Simulation summary

formula, symmetry, case, method, result, lab value
wurtzite beryllium oxide, "P63mc, #186", pressurized to 20 GPa, PBEsol, elastic modulus C33 584.0 GPa; elastic modulus C44 147.1 GPa; ν_VRH 0.259; polycrystalline longitudinal sound velocity 12.55 km s⁻¹; isotropic aggregate V_S 7.157 km s⁻¹; Debye temperature from elastic constants 1278 K, "BeO (P63mc) at ambient pressure: Poisson's ratio = 0.26 (ceramic), longitudinal speed of sound = 11636 m/s (ceramic, 99.5% pure, density 2.86 g/cm3, goniometric acoustic velocity), Debye temperature = 1173 K; BeO (bromellite, P63mc) at ambient pressure: C33 = 494 GPa; BeO (wurtzite (bromellite), P63mc) at ambient pressure: C44 = 152 GPa; BeO (wurtzite, P63mc) at ambient pressure: transverse speed of sound = 7.411 km/s (298 K, Hill average of single-crystal elastic constants, ultrasonic pulse)"
HgMgSe2, "R3m, #160", -, PBEsol, elastic modulus C33 72.03 GPa; elastic modulus C44 12.27 GPa; ν_VRH 0.367; polycrystalline longitudinal sound velocity 3.432 km s⁻¹; isotropic aggregate V_S 1.575 km s⁻¹; Debye temperature from elastic constants 175.0 K, -
tetragonal platinum(II) sulfide, -, -1% isotropic strain within the (001) plane, PBEsol, elastic modulus C33 340.7 GPa; elastic modulus C44 29.96 GPa; total energy per atom referenced to zero strain 2.103 meV atom⁻¹; mean in-plane stress (negative in compression) -1.564 GPa; ν_VRH 0.399; polycrystalline longitudinal sound velocity 4.372 km s⁻¹, -
AlCuPt2, "I-4m2, #119", -, PBEsol, elastic modulus C33 287.0 GPa; elastic modulus C44 41.09 GPa; directionally averaged bare plasma frequency 5.736 eV; intraband plasma frequency ω_p (E ∥ ab) 4.794 eV; c-axis unscreened plasma energy 7.263 eV; ρ × λ (directional average) 10.63 10⁻¹⁶ Ω m², -